DFT results

## HfCp2Me2 adsorbed on Ru(0001), with a quarter layer of O in hcp hollows (2×2), non-dissociative adsorption, θ = 0.99 nm⁻²
r²SCAN+rVV10 results
remark: at best metastable, as a reacted form is lower in r2SCAN+rVV10
d_min(C_ads-Ru_surf): 2.15 Å
maximum adsorption-induced Hf–C bond length change: 0.107 Å
maximum adsorption-induced C–H bond length change: 0.017 Å

## Ru(C6H6)(chd) adsorbed on Ru/Si-terminated CsCl-type RuSi(110), chd: 1,3-cyclohexadiene
rev-vdW-DF2 results
d_min(C–Ru), adsorbate C to surface Ru: 2.41 Å
d_min(H–Ru), adsorbate H to surface Ru: 1.95 Å
longest ruthenium-carbon bond length in the adsorbate: 2.27 Å
d_max(C-C) within the adsorbate: 1.54 Å
r(C–H) within the adsorbate: 1.14 Å